Simulation summary

DD-r2SCAN predicts that beryllium substituting for silicon next to nitrogen substituting for carbon in 4H-CSi (in its lowest form at each charge) (remark: not checked against measurements) has a lowest principal value of the elastic dipole (positive if it expands the crystal) (charge -1, Fermi level at the valence band top) of -7.5 eV, a middle principal value of the elastic dipole (positive if it expands the crystal) (charge -1, Fermi level at the valence band top) of -7.5 eV and a highest principal value of the elastic dipole (positive if it expands the crystal) (charge -1, Fermi level at the valence band top) of -0.9 eV.
DD-r2SCAN predicts that calcium substituting for aluminum next to germanium substituting for aluminum in alpha-Al2O3 (R-3c, rhombohedral) (in its lowest form at each charge) (remark: the supercell may bias an open shell's anisotropy; not checked against measurements) has a lowest principal value of the elastic dipole (positive if it expands the crystal) (charge +2, Fermi level at the valence band top) of 17.1 eV, a middle principal value of the elastic dipole (positive if it expands the crystal) (charge +2, Fermi level at the valence band top) of 23.5 eV and a highest principal value of the elastic dipole (positive if it expands the crystal) (charge +2, Fermi level at the valence band top) of 35.4 eV.
DFT-HSE06 gives Sr on Hf's site next to Ta on Hf's site in HfO2 (Pca21) (in its lowest form at each charge) (remark: not checked against measurements) a lowest principal value of the elastic dipole (positive if it expands the crystal) (charge -1, Fermi level at the valence band top) of 11.7 eV, a middle principal value of the elastic dipole (positive if it expands the crystal) (charge -1, Fermi level at the valence band top) of 13.2 eV and a highest principal value of the elastic dipole (positive if it expands the crystal) (charge -1, Fermi level at the valence band top) of 21.4 eV.
DD-r2SCAN predicts that tin substituting for gallium next to fluorine at an interstitial site in wurtzite GaN (in its lowest form at each charge) (remark: not checked against measurements) has a lowest principal value of the elastic dipole (positive if it expands the crystal) (charge +1, Fermi level at the valence band top) of 18.6 eV, a middle principal value of the elastic dipole (positive if it expands the crystal) (charge +1, Fermi level at the valence band top) of 21.1 eV and a highest principal value of the elastic dipole (positive if it expands the crystal) (charge +1, Fermi level at the valence band top) of 26.4 eV.
DD-r2SCAN gives As on Si's site next to Pt on Si's site in diamond cubic Si (Fd-3m) (in its lowest form at each charge) (remark: the spin is unsure) a lowest principal value of the elastic dipole (positive if it expands the crystal) (charge -1, Fermi level at the valence band top) of -10.1 eV, a middle principal value of the elastic dipole (positive if it expands the crystal) (charge -1, Fermi level at the valence band top) of 4.7 eV and a highest principal value of the elastic dipole (positive if it expands the crystal) (charge -1, Fermi level at the valence band top) of 6.2 eV.
DFT-r2SCAN gives silicon substituting for zirconium next to titanium substituting for zirconium in monoclinic O2Zr (P21/c, monoclinic) (in its lowest form at each charge) (remark: not checked against measurements) a lowest principal value of the elastic dipole (positive if it expands the crystal) (charge 0) of -13.4 eV, a middle principal value of the elastic dipole (positive if it expands the crystal) (charge 0) of -6.9 eV and a highest principal value of the elastic dipole (positive if it expands the crystal) (charge 0) of 3.8 eV.
DFT-HSE06 gives carbon substituting for oxygen next to magnesium substituting for hafnium in ordered Hf0.5Zr0.5O2 (Pc, monoclinic) (an ordered alloy, in its lowest form at each charge) (remark: the supercell may bias an open shell's anisotropy; not checked against measurements) a lowest principal value of the elastic dipole (positive if it expands the crystal) (charge -1, Fermi level at the valence band top) of -1.7 eV, a middle principal value of the elastic dipole (positive if it expands the crystal) (charge -1, Fermi level at the valence band top) of 10.7 eV and a highest principal value of the elastic dipole (positive if it expands the crystal) (charge -1, Fermi level at the valence band top) of 15.9 eV.
DD-r2SCAN gives B on Al's site next to Y on Al's site in wurtzite AlN (P63mc) (in its lowest form at each charge) (remark: not checked against measurements) a lowest principal value of the elastic dipole (positive if it expands the crystal) (charge 0) of -0.5 eV, a middle principal value of the elastic dipole (positive if it expands the crystal) (charge 0) of 5.3 eV and a highest principal value of the elastic dipole (positive if it expands the crystal) (charge 0) of 21.4 eV.
DFT-r2SCAN gives nickel at an interstitial site in C-type O3Y2 (in the lowest form on its migration path) (remark: not checked against measurements) a lowest principal value of the elastic dipole (positive if it expands the crystal) (charge 0) of 7.9 eV, a middle principal value of the elastic dipole (positive if it expands the crystal) (charge 0) of 10.5 eV and a highest principal value of the elastic dipole (positive if it expands the crystal) (charge 0) of 12.1 eV.
DFT-r2SCAN predicts that silicon substituting for arsenic next to silicon substituting for arsenic in ZB AsGa (in its lowest form at each charge) (remark: the pair may not be bound) has a lowest principal value of the elastic dipole (positive if it expands the crystal) (charge -2, Fermi level at the valence band top) of -0.6 eV, a middle principal value of the elastic dipole (positive if it expands the crystal) (charge -2, Fermi level at the valence band top) of -0.5 eV and a highest principal value of the elastic dipole (positive if it expands the crystal) (charge -2, Fermi level at the valence band top) of -0.5 eV.